DFT results

Calculations on a Ga atom (neighbours O at 1.84, 1.85 and 1.88 Å; H at 1.52 Å; nearest metal In at 2.94 Å; 1.52 Å from the defect) at an O vacancy with one H 3.7 Å away (charge -1; as H on metal; the missing O was bonded to 2 Ga and 1 Zn; the metals nearest to the vacant site are Zn at 1.4 Å, In at 1.9 Å, Zn at 2.3 Å, Ga at 3.0 Å and Zn at 3.3 Å) in amorphous In-Ga-Zn oxide (In:Ga:Zn = 1:1:2) with HSE06 on r²SCAN geometries (remark: such values missed their lab check; a learned potential made the glass; metals trap two of the electrons, and in HSE06 such forms are almost never as stable as charge +1) yield a nuclear quadrupole coupling constant C_Q of ⁷¹Ga of -30.0 MHz and a quadrupolar asymmetry parameter η_Q of 0.76. Calculations on a Ga atom (bonded to 4 O; 3.35 Å from the defect) at interstitial H (charge -1; as H on metal; nearest metals In at 1.8 Å, In at 1.9 Å, In at 3.1 Å, In at 3.3 Å and Ga at 3.4 Å) in a-In–Ga–Zn–O with cation ratio In:Ga:Zn = 3:1:1 with HSE06 on r²SCAN geometries (remark: such values missed their lab check; a learned potential made the glass; usually not the lowest form at this charge) yield a nuclear quadrupole coupling constant C_Q of ⁷¹Ga of 13.4 MHz. Calculations on a Ga atom (bonded to 4 O; 3.59 Å from the defect) at an O vacancy with one H 2.5 Å away (charge -1; as H on metal; the missing O was bonded to 3 Ga; the metals nearest to the vacant site are Ga at 1.1 Å, Ga at 1.6 Å, Ga at 2.5 Å, Ga at 3.1 Å and Ga at 3.4 Å) in a-Ga2O3 with r2SCAN (remark: such values missed their lab check; a learned potential made the glass; metals trap two of the electrons) yield a nuclear quadrupole coupling constant C_Q of ⁷¹Ga of 16.6 MHz and a quadrupolar asymmetry parameter η_Q of 0.45. With r2SCAN, we obtain for a Ga atom (bonded to 4 O; 3.61 Å from the defect) at an O vacancy with one H 2.8 Å away (charge -1; as H on metal; the missing O was bonded to 2 Ga and 2 Zn; the metals nearest to the vacant site are Ga at 1.5 Å, Ga at 1.6 Å, Zn at 2.5 Å, Zn at 2.8 Å and Ga at 3.6 Å) in amorphous InGaZnO4 of low density (5.24 g/cm³) (remark: such values missed their lab check; a learned potential made the glass; metals trap two of the electrons, and in HSE06 such forms are almost never as stable as charge +1) a nuclear quadrupole coupling constant C_Q of ⁷¹Ga of -14.3 MHz and a quadrupolar asymmetry parameter η_Q of 0.35. With r2SCAN, we obtain for a Ga atom (bonded to 4 O at 1.81 to 1.85 Å) (the 3rd highest in coupling of 3 such) in a-Ga-Zn-O (cation ratio Ga:Zn = 5:1) (non-defective cell, melt-quench realization 6) (remark: such values missed their lab check; a learned potential made the glass) a nuclear quadrupole coupling constant C_Q of ⁷¹Ga of -14.0 MHz and a quadrupolar asymmetry parameter η_Q of 0.12. Calculations on a Ga atom (bonded to 4 O; 3.03 Å from the defect) at an O vacancy holding two H (charge 0; as two H on metals; the missing O was bonded to 3 Ga; nearest metals Ga at 2.1 Å, Ga at 2.3 Å, Ga at 2.9 Å, Zn at 3.0 Å and Ga at 3.2 Å) in amorphous In-Ga-Zn oxide (In:Ga:Zn = 1:4:1) with HSE06 on r²SCAN geometries (remark: such values missed their lab check; a learned potential made the glass; includes a lasting rearrangement of the glass) yield a nuclear quadrupole coupling constant C_Q of ⁷¹Ga of -18.4 MHz. Calculations on a Ga atom (with a share of the trapped electrons; neighbours O at 1.89, 1.89 and 1.95 Å; nearest metal In at 2.88 Å; 1.5 Å from the defect) at an O vacancy (charge 0; the missing O was bonded to 3 In and 1 Ga; nearest metals Ga at 1.5 Å, In at 2.2 Å, In at 2.2 Å, In at 2.8 Å and In at 3.6 Å) in amorphous In-Ga-Zn oxide (In:Ga:Zn = 10:1:1) with r2SCAN (remark: such values missed their lab check; a learned potential made the glass; the structure isn't a minimum in HSE06; includes a lasting rearrangement of the glass; the sign means little, as η is near 1) yield a nuclear quadrupole coupling constant C_Q of ⁷¹Ga of 15.6 MHz and a quadrupolar asymmetry parameter η_Q of 0.91. Calculations on a Ga atom (bonded to 4 O; 3.44 Å from the defect) at an O vacancy holding two H (charge +2; as one H on metal and a hydroxyl; the missing O was bonded to 2 Ga and 2 Zn; nearest metals Ga at 1.7 Å, Ga at 2.3 Å, Zn at 2.4 Å, Zn at 2.5 Å and Ga at 3.5 Å) in a-Ga-Zn-O (cation ratio Ga:Zn = 2:1) with r2SCAN (remark: such values missed their lab check; a learned potential made the glass) yield a nuclear quadrupole coupling constant C_Q of ⁷¹Ga of 22.3 MHz and a quadrupolar asymmetry parameter η_Q of 0.72. Calculations on a Ga atom (bonded to 4 O; to 5 O without the defect; 2.28 Å from the defect) at an O vacancy holding two H (charge +2; as one H on metal and a hydroxyl; the missing O was bonded to 3 Ga; nearest metals Ga at 1.8 Å, Ga at 2.3 Å, Ga at 2.7 Å, Ga at 3.0 Å and Ga at 3.0 Å) in a-In-Ga-O (cation ratio In:Ga = 1:2) with r2SCAN (remark: such values missed their lab check; a learned potential made the glass) yield a nuclear quadrupole coupling constant C_Q of ⁷¹Ga of 24.8 MHz and a quadrupolar asymmetry parameter η_Q of 0.36. Calculations on a Ga atom (bonded to 4 O; 3.34 Å from the defect) at an O vacancy holding one H (charge -1; as H on metal; the missing O was bonded to 1 In and 3 Zn; nearest metals In at 1.6 Å, Zn at 2.0 Å, Zn at 2.0 Å, Zn at 2.2 Å and Zn at 3.1 Å) in amorphous In-Ga-Zn oxide (In:Ga:Zn = 2:1:3) with LAK on r²SCAN geometries (remark: such values missed their lab check; a learned potential made the glass; it may ionize in a larger cell; metals trap two of the electrons, and in HSE06 such forms are almost never as stable as charge +1) yield a nuclear quadrupole coupling constant C_Q of ⁷¹Ga of 12.2 MHz. With HSE06 on r²SCAN geometries, we obtain for a Ga atom (bonded to 4 O at 1.82 to 1.89 Å) in a-In–Ga–Zn–O with cation ratio In:Ga:Zn = 4:1:1 (non-defective cell, melt-quench realization 6) (remark: such values missed their lab check; a learned potential made the glass) a nuclear quadrupole coupling constant C_Q of ⁷¹Ga of -12.3 MHz. With LAK on r²SCAN geometries, we obtain for a Ga atom (bonded to 4 O; 3.79 Å from the defect) at interstitial H (charge +1; as a hydroxyl; nearest metals Zn at 2.5 Å, Ga at 2.5 Å, Ga at 2.5 Å, Ga at 2.6 Å and Zn at 2.8 Å) in a-Ga-Zn-O (cation ratio Ga:Zn = 1:1) (remark: such values missed their lab check; a learned potential made the glass; includes a lasting rearrangement of the glass; the sign means little, as η is near 1) a nuclear quadrupole coupling constant C_Q of ⁷¹Ga of 9.9 MHz. With r2SCAN, we obtain for a Ga atom (bonded to 5 O at 1.86 to 2.25 Å) in a-In-Ga-O (cation ratio In:Ga = 1:1) (non-defective cell, melt-quench realization 6) (remark: such values missed their lab check; a learned potential made the glass) a nuclear quadrupole coupling constant C_Q of ⁷¹Ga of -15.7 MHz and a quadrupolar asymmetry parameter η_Q of 0.35. Calculations on a Ga atom (bonded to 4 O; 2.62 Å from the defect) at interstitial H (charge -1; as H on metal; nearest metals In at 2.0 Å, In at 2.0 Å, Ga at 2.6 Å, Zn at 3.2 Å and In at 3.3 Å) in a-In–Ga–Zn–O with cation ratio In:Ga:Zn = 2:3:1 with r2SCAN (remark: such values missed their lab check; a learned potential made the glass; usually not the lowest form at this charge) yield a nuclear quadrupole coupling constant C_Q of ⁷¹Ga of -16.7 MHz and a quadrupolar asymmetry parameter η_Q of 0.72. With HSE06 on r²SCAN geometries, we obtain for a Ga atom (bonded to 5 O; 2.91 Å from the defect) at interstitial H (charge -1; as a hydroxyl; nearest metals Zn at 2.5 Å, Zn at 2.5 Å, Ga at 2.6 Å, Ga at 2.6 Å and Ga at 2.9 Å) in amorphous In-Ga-Zn oxide (In:Ga:Zn = 1:2:1) (remark: such values missed their lab check; a learned potential made the glass; metals trap two of the electrons, and in HSE06 such forms are almost never as stable as charge +1; includes a lasting rearrangement of the glass) a nuclear quadrupole coupling constant C_Q of ⁷¹Ga of 21.0 MHz. With r2SCAN, we obtain for a Ga atom (bonded to 4 O; 3.64 Å from the defect) at interstitial H (charge +1; as a hydroxyl; nearest metals Zn at 2.3 Å, Zn at 2.4 Å, Zn at 2.5 Å, Zn at 2.6 Å and In at 2.8 Å) in a-In–Ga–Zn–O with cation ratio In:Ga:Zn = 1:3:6 (remark: such values missed their lab check; a learned potential made the glass; includes a lasting rearrangement of the glass) a nuclear quadrupole coupling constant C_Q of ⁷¹Ga of 18.4 MHz and a quadrupolar asymmetry parameter η_Q of 0.75. With LAK on r²SCAN geometries, we obtain for a Ga atom (bonded to 4 O; 3.29 Å from the defect) at an O vacancy with one H 2.6 Å away (charge -1; as H on metal; the missing O was bonded to 3 In; the metals nearest to the vacant site are In at 1.6 Å, In at 2.2 Å, In at 2.5 Å, In at 2.8 Å and Ga at 3.0 Å) in a-In-Ga-O (cation ratio In:Ga = 3:1) (remark: such values missed their lab check; a learned potential made the glass; it may ionize in a larger cell; metals trap two of the electrons, and in HSE06 such forms are almost never as stable as charge +1) a nuclear quadrupole coupling constant C_Q of ⁷¹Ga of 17.4 MHz. Calculations on a Ga atom (bonded to 5 O; 2.01 Å from the defect) at an O vacancy (charge +2; the missing O was bonded to 2 In and 1 Ga; nearest metals Ga at 2.0 Å, In at 2.3 Å, In at 2.5 Å, Ga at 2.7 Å and In at 3.0 Å) in amorphous In-Ga oxide (In:Ga = 2:1) with HSE06 on r²SCAN geometries (remark: such values missed their lab check; a learned potential made the glass) yield a nuclear quadrupole coupling constant C_Q of ⁷¹Ga of 17.6 MHz. With LAK on r²SCAN geometries, we obtain for a Ga atom (bonded to 5 O; 3.14 Å from the defect) at interstitial H (charge +1; as a hydroxyl; nearest metals Ga at 2.4 Å, Ga at 2.6 Å, Ga at 2.7 Å, In at 2.8 Å and In at 2.9 Å) in a-In-Ga-O (cation ratio In:Ga = 1:5) (remark: such values missed their lab check; a learned potential made the glass) a nuclear quadrupole coupling constant C_Q of ⁷¹Ga of -9.8 MHz. Calculations on a Ga atom (bonded to 4 O; 2.54 Å from the defect) at interstitial H (charge +1; as a hydroxyl; nearest metals Zn at 2.4 Å, Ga at 2.5 Å, Zn at 2.6 Å, Zn at 2.6 Å and Zn at 2.8 Å) in amorphous Ga-Zn oxide (Ga:Zn = 1:5) with HSE06 on r²SCAN geometries (remark: such values missed their lab check; a learned potential made the glass; includes a lasting rearrangement of the glass) yield a nuclear quadrupole coupling constant C_Q of ⁷¹Ga of -15.5 MHz.